Computed values

PBE0-D3(BJ)//ωB97X-D3(BJ) run on the gas-phase dissociation ZnCl(dmae) → ZnCl + dmae, dmae: 2-dimethylaminoethoxo (remark: not checked against measurements) finished: 0 K bond dissociation energy = 3.97 eV